Simulation summary

At the LAK on r2SCAN geometries level, a Zn atom (bonded to 4 O; 3.53 Å from the defect) at interstitial H (charge -1; as H on metal; nearest metals Ga at 1.5 Å, Ga at 2.6 Å, Zn at 2.9 Å, Zn at 3.0 Å and Ga at 3.1 Å) in amorphous Ga-Zn oxide (Ga:Zn = 1:2) (remark: such values missed their lab check; a learned potential made the glass; usually not the lowest form at this charge; includes a lasting rearrangement of the glass) shows a quadrupole coupling C_Q of ⁶⁷Zn of 15.7 MHz.